Formula & Case & Method & Remark & Result \\
\hline
cyclo[CH(O)CHCHCHCHCH]* + O* → cyclo[CCHCH(O)CHCHCH]* + OH* on W(110) & - & harmonic transition-state theory on r2SCAN+rVV10//rev-vdW-DF2 & the same calculation in rev-vdW-DF2 missed its lab check on barriers & log10 of the forward rate constant in s⁻¹ at 200 °C, per site at unit coverages -3.2; log10 of the forward rate constant in s⁻¹ at 300 °C, per site at unit coverages -0.4; log10 of the forward rate constant in s⁻¹ at 400 °C, per site at unit coverages 1.7; log10(k_rev/s⁻¹) at 300 °C, per site at unit coverages 6.1 \\
layer of adsorbed CH on aluminum-terminated NiAl (100) & 1.0 nm² of surface per periodic cell & r2SCAN+rVV10//rev-vdW-DF2 & not checked against measurements; lies above a mixture of thinner and denser layers in rev-vdW-DF2 & integral formation energy per adsorbate at 6.0 nm⁻², CH₄(g)/H₂(g) references 1.19 eV \\
gaseous SiMe2(OH) & name: hydroxodimethylsilicon & binary-encounter-Bethe (BEB) theory on G0W0 levels//ωB97X-D3(BJ) & this method missed its lab check & peak electron-impact total ionization cross section (TICS) 11.9 Å² \\
a-Ga-Zn-O (cation ratio Ga:Zn = 5:1) & Ga atom (bonded to 5 O; to 4 O without the defect; 2.58 Å from the defect) at interstitial H (charge -1; as a hydroxyl; nearest metals Ga at 2.5 Å, Zn at 2.5 Å, Ga at 2.6 Å, Ga at 2.7 Å and Ga at 2.9 Å) & r2SCAN & such values missed their lab check; a learned potential made the glass; metals trap two of the electrons & ⁷¹Ga quadrupole coupling constant (C_Q) 11.3 MHz; asymmetry parameter η of the electric field gradient tensor 0.32 \\